compound  space group  system  method  remark  Si-29 contact hyperfine constant [MHz]  A_dip(²⁹Si) (A∥ = A_iso + 2A_dip) [MHz]
diamond cubic Si  Fd-3m  B on Si's site next to interstitial Cr, charge 0, spin 5/2, about C3v symmetry, nucleus: Si with 1 B at 2.16 Å, 3 Si at 2.37 to 2.46 Å and 1 Cr at 2.59 Å, 2.59 Å from the atom with the most spin, mean of 3 alike  r²SCAN on HSE06 geometries  the isotropic part lacks core polarization  4.47  -1.76